{"compound": "Pt on CdSe(000-1)", "method": "r2SCAN with HSE06 band edges", "remark": "this method failed a lab check: a barrier's change between two contacts on one III–V crystal; this method failed a lab check: a barrier's change between two nitrides or other such compounds on Si or Ge", "electron barrier [eV]": 0.0536, "hole barrier [eV]": 1.36, "observed": "Pt on CdSe: Schottky barrier for electrons 0.37 eV (298 K, vacuum-cleaved surface, photoresponse)"}
{"compound": "ZrTe5(010) contact on Ag3PSe4(010)", "method": "r2SCAN+rVV10 with HSE06 band edges", "remark": "this method failed a lab check: a barrier's change between two metals on one substrate", "electron barrier [eV]": 0.225, "hole barrier [eV]": 1.10}
{"compound": "Mo5Si3(110) contact on GaSb(110)", "method": "r2SCAN+rVV10 with HSE06 band edges", "remark": "this method failed a lab check: a barrier's change between two metals on one substrate", "electron barrier [eV]": 0.447, "hole barrier [eV]": 0.167}
{"compound": "Cu(111) contact on SmSI(0001)", "method": "r2SCAN+rVV10 with HSE06 band edges", "remark": "this method failed a lab check: a barrier's change between two metals on one substrate; 4f levels left out", "electron barrier [eV]": 0.435, "hole barrier [eV]": 2.74}